Simulation summary

m-hafnium oxide, substitutional Cu impurity at the Hf site, charge +1, spin 1, about C1 symmetry, nucleus: Hf with 7 O at 2.06 to 2.17 Å, 4.44 Å from the atom with the most spin by HSE06 (remark: hardly checked against measurements for such a metal; a lower, rearranged state exists; the ground state is unsure; the isotropic part lacks core polarization) → isotropic hyperfine coupling constant of ¹⁷⁷Hf -11.9 MHz, ¹⁷⁷Hf anisotropic hyperfine parameter b (A∥ = a + 2b) 0.34 MHz